First-principles data

Calculations on Nb on Ga's site in wurtzite GaN [P63mc] (charge +1, 1 unpaired electron, no free-carrier scattering, 1e20 defects/cm³, averaged over directions) with r2SCAN + T-matrix and Boltzmann transport (remark: this method missed its lab check on dopants that give free carriers; the defect's scattering is probably a little low; leaves out scattering by the defect's spin or reorientation) yield a lattice thermal conductivity at 300 K (with only the defect's force-constant change) of 109 W/(m K).
With LAK on r2SCAN geometries, we obtain for an O atom (bonded to 2 Ga and 1 Zn; 3.91 Å from the defect) at an O vacancy (charge +2; the missing O was bonded to 2 In, 1 Ga and 1 Zn; nearest metals In at 2.3 Å, In at 2.5 Å, Ga at 2.5 Å, Zn at 2.5 Å and In at 3.3 Å) in non-crystalline In–Ga–Zn oxide with [In]:[Ga]:[Zn] = 1:2:1 (remark: such values missed their lab check; a learned potential made the glass) a quadrupole coupling C_Q of ¹⁷O of 4.51 MHz.
With TASK, we obtain for an O vacancy near the interface of amorphous La2O3 on amorphous HfO2 (1.3 Å into the amorphous HfO2 from interface 1, at a site bonded to 3 Hf + 1 La) (remark: one site in one model; one charge is only metastable; the glass itself may hold the carrier; the defect moves or rebonds away from this site; a nearby site is lower; a lower state of another sort isn't counted; includes a wider rearrangement of the stack; a lower structure may be missing; the same calculation in HSE06 missed its lab check) a transition level above valence band of amorphous La2O3 (+2/+1) of 4.69 eV.
With ωB97M-V/SMD//B3LYP-D4, we obtain for aqueous H2O2/F⁻ oxidation of the Ge-Si bond in a GeH(OH)2-SiH3 cluster representing SiGe (3 additional explicit water molecules, 1 M preassociated etchant, stepwise oxidation) (remark: this method missed its lab check; ωB97M-V's barriers for Ge and SiGe are far above those from measured etch rates) a gas-phase electronic part of the Gibbs energy barrier at 25 °C of 55.5 kJ/mol, a continuum solvation part of the Gibbs energy barrier at 25 °C of 31.4 kJ/mol, a zero-point part of the Gibbs energy barrier at 25 °C of -15.7 kJ/mol, a thermal enthalpy part of the Gibbs energy barrier at 25 °C of -0.6 kJ/mol and an entropic (-TΔS) part of the Gibbs energy barrier at 25 °C of -0.4 kJ/mol.
With DFT-HSE06, we obtain for a Sc dopant on a Hf site (ScHf) in ordered Hf0.5Zr0.5O2 [Cmmm] a displacement of the Sc atom from the lattice site (charge +1) of 0.22 Å.
Calculations on an O atom (neighbours Ga at 1.84 Å (which has 4 O), In at 2.17 Å (6 O), In at 2.19 Å (6 O)) in non-crystalline In–Ga–Zn oxide with [In]:[Ga]:[Zn] = 3:1:1 (melt-quench model no. 8, without defects) with DFT-r2SCAN (remark: not checked against measurements; a learned potential made the glass) yield an initial-state O 1s binding-energy shift (relative to its element's mean in the defect-free film) of 0.14 eV.
Calculations on the band of the symmetric N-H stretch of weakly hydrogen-bonded NH2 bonded to Si (one mode per cell) at the reacting site before the step N-H* + SiCl4 → N-SiCl3* + HCl on β-phase Si3N4 (0001) surface with areal densities of 6.0 NH2/nm² and 6.0 NH/nm² (A_cell = 1.5 nm²) with r2SCAN+rVV10 yield a mean length of the stretching bonds of 1.011 Å, a Cartesian force constant between the bond's two atoms (along the bond) of 41.9 eV/Å² and a hydrogen-bond length from H to N of 2.24 Å.
With r2SCAN ΔSCF on r2SCAN+rVV10 geometries, we obtain for an O atom (bonded to C and Hf, and to Si of the surface) of intact adsorbed Hf(OMe)4 on amorphous SiO2 with 4.1 F per nm² (coverage 0.69 per nm²) (remark: its lab check passed, but had no case like this; one small patch, and a learned potential made the glass; the surface is metastable, as it has a lower form; at best metastable, as a reacted form is lower) a core-level O 1s binding energy (from the vacuum level of the adsorbate-free surface, calibrated to one measured line) of 539.02 eV, a core-level O 1s binding-energy shift (relative to the substrate's own line) of 0.22 eV, an initial-state part of the O 1s shift (relative to the substrate's own line) of 0.51 eV and a final-state (screening) part of the O 1s shift (relative to the substrate's own line) of -0.29 eV.
With PBEsol on HSE06 geometries, we obtain for a Si dangling bond (backed by two N and one O) with As in place of the Si (charge 0; 0.4 Å into the amorphous Si3N4 from the interface; nearest its centre are As at 0.0 Å, O at 1.8 Å and N at 1.8 Å) in a stack of SiO2 on Si3N4 (remark: atoms' shifts narrowly missed their lab check; one small model of the interface) an initial-state Si 2p binding-energy shift caused by the defect (one atom 3.7 Å from the defect's centre) of 0.05 eV and an initial-state N 1s binding-energy shift caused by the defect (one atom 3.7 Å from the defect's centre) of -0.08 eV.
Calculations on an F atom (bonded to C; one of 4 alike) of intact adsorbed hexafluorobutadiene on pristine anatase TiO2(101) (adsorbed at a surface density of 0.86 × 10¹⁴ per cm²) with HSE06 ΔSCF on r2SCAN+rVV10 geometries (remark: not checked against measurements; at best metastable, as a reacted form is lower) yield a core-level F 1s binding-energy shift (relative to F bonded to C in gaseous C4F6, F-C 1.31 Å) of -0.30 eV.
With RPBE//r2SCAN+rVV10, we obtain for the removal of one surface atom as ZrCl4(g) on ZrN(100) slab, initially bare, with Cl surface coverage of 7.2 atoms per square nanometre (A = 0.84 nm² per surface cell) (remark: not checked against measurements; an upper bound) a removal energy (at the easiest site found, with any ligands taken from the surface) of 1.86 eV.
With r2SCAN+rVV10, we obtain for a free-standing (111) slab of polar orthorhombic (Pca21) HfO2 with 6 cation layers (polar axis c, with 1 × (OH⁻ added on the positive face and H⁺ added on the negative face), doped with 1 Ti for Hf per 45 Å² cell, dopants in the outermost cation layer at the polarization's positive face) (remark: not checked against measurements) a mean effective coordination number of Ti of 4.5, a mean bond length of Ti of 1.932 Å, a mean Bader charge of Ti of 2.27 e and a mean change in the bond vectors far from the dopants of 0.00 Å.
With ωB97M-V//r2SCAN+rVV10, we obtain for the ligand transfer F* + AlCl(CH3)2 → CH3* + AlFCl(CH3), which hands CH3 to the added Zn atom (originally bonded to 5 F) on ZnF2(110) with one added ZnF2 unit (1.65 nm² cell) (remark: not checked against measurements; a surface atom is also pulled from its site) a reaction energy (from the most strongly bound state found to the separated products) of 2.67 eV.
With LAK on r2SCAN geometries, we obtain for a Zn atom (bonded to 4 O; 3.92 Å from the defect) at an O vacancy (charge +2; the missing O was bonded to 1 Ga and 3 Zn; nearest metals Ga at 1.8 Å, Zn at 2.0 Å, Zn at 2.3 Å, Zn at 2.5 Å and Ga at 2.9 Å) in amorphous In-Ga-Zn oxide (In:Ga:Zn = 1:1:4) (remark: such values missed their lab check; a learned potential made the glass; the sign means little, as η is near 1) a quadrupole coupling C_Q of ⁶⁷Zn of -11.0 MHz.
With optB88-vdW on rev-vdW-DF2 geometries, we obtain for an ordered monolayer of the carboxylic acid C19H38O2 (R-COOH → RCOO* + H*, R = octadecyl, H* on a surface anion) on bare rutile GeO2(110) (3.74 molecules per nm², 2 per cell) (remark: not checked against measurements; sensitive to the slab's thickness) a reaction energy per molecule (from the uncoated surface and the gas, negative if favourable) of -4.12 eV.
With DFT (LDA), we obtain for a perovskite cell of 8 SrZrO3 units with 6 of its zirconium atoms replaced by hafnium (single stress-free SQS, space group P21/m, pseudocubic axes a ≤ b ≤ c, single-domain response at 0 K and constant strain) (remark: the same calculation in r2SCAN+rVV10 missed its lab check) a lowest principal static permittivity of 26.8, a middle principal static permittivity of 29.6 and a highest principal static permittivity of 30.6.
Calculations on SiMe3(NMe2) adsorbed on hydroxylated α-Al2O3(0001), with 5.1 terminal OH and 5.1 bridging OH per nm² (undissociated, 0.73 molecules/nm²) with ωB97M-V//r2SCAN+rVV10 (remark: not checked against measurements; a bond of the surface opens) yield an adsorption energy (negative if bound) of -0.91 eV.
With r2SCAN+rVV10 on rescaled r2SCAN geometries, we obtain for the bound Ar–vacancy pair, with the vacancy on the Ti site, in AlCTi2 [P63/mmc] (Ar with 5 Ti and 7 Al neighbours, one Al moved onto an Ti site, vacancy formation included, Ar from Ar gas, removed Ti referenced to the pure element) (remark: not checked against measurements) a solution energy (without zero-point energy) of 6.44 eV and a solution energy (with zero-point energy from r2SCAN) of 6.47 eV.
Calculations on In2O3:S (Ia-3, 4.17% of O sites, [S] = 1.9×10²¹ cm⁻³) (neutral dopants in a periodic supercell, undoped r2SCAN lattice parameters, without SOC) with DFT-r2SCAN (remark: not checked against measurements; other states lie between the host-like edges) yield a computed gap between the doped cell's filled and empty bands (at the sampled k-points) of 1.373 eV.
With DFT-r2SCAN, we obtain for an O atom (bonded to 1 In and 3 Zn; 3.50 Å from the defect) at an O vacancy (charge 0; the missing O was bonded to 1 In and 3 Zn; nearest metals In at 1.7 Å, Zn at 1.8 Å, Zn at 2.1 Å, Zn at 2.5 Å and In at 3.3 Å) in amorphous indium zinc oxide with an atomic In:Zn ratio of 1:3 (remark: not checked against measurements; a learned potential made the glass; it may ionize in a larger cell; with the core hole its sign may differ) an initial-state O 1s binding-energy shift (relative to its element's mean in the defect-free film) of 0.19 eV and an initial-state O 1s binding-energy shift (relative to the same atom without the defect) of 0.10 eV.
With DFT (LDA), we obtain for rs-MgO (16-f.u. supercell, 8 Mg replaced with Be) (single stress-free SQS cell, P1, axes apc ≤ bpc ≤ cpc) (remark: not checked against measurements; the rock-salt cell is probably only metastable; the rock-salt cell is far from its ideal form; includes local shifts around the defects) a mean polar displacement of Mg along a of 0.079 Å, a mean polar displacement of Mg along b of 0.080 Å, a mean polar displacement of Mg along c of 0.047 Å and an ionic polarization from formal charges of 41.1 μC/cm².
With HISS, we obtain for interstitial H at the interfaces of SiO2 on both polar surfaces of Al0.25Ga0.75N (1.5 Å into the amorphous SiO2 from interface 1, the metal face, (0001), of Al0.25Ga0.75N against SiO2, bonded to 1 N at charge +1, bonded to 1 Al at charge -1, Fermi level at the VBM of Al0.25Ga0.75N, against H2 molecules) (remark: one site in one model; the H stays a proton, with its electrons on the stack's own atoms; not checked against measurements) a formation energy (charge 0) of 1.57 eV.
Calculations on the reaction O-H* + GaMe3 → O-GaMe2* + CH4 (first ligand exchange) on m-HfO2(-111) carrying 2.3 terminal OH/nm², 2.3 bridging OH/nm² and 2.3 H2O/nm² (lateral cell area of 1.31 nm²) with rev-vdW-DF2//r2SCAN+rVV10 (remark: r2SCAN+rVV10 missed its lab check on barriers) yield a transition-state energy (relative to the separated reactants) of -0.16 eV and a reverse barrier (from the adsorbed products) of 1.89 eV.
Calculations on the gas-phase reaction between CrO2Cl2 and BCl3 yielding the addition product CrO(BCl2O)Cl3 with ωB97X-D3(BJ) yield a transition-state entropy at 298 K and 1 bar (relative to the separated reactants, singlet path, step 1 of 2) of -178.9 J/(mol K) and a zero-point contribution to the transition-state enthalpy (relative to the separated reactants, singlet path, step 1 of 2) of 2.8 kJ/mol.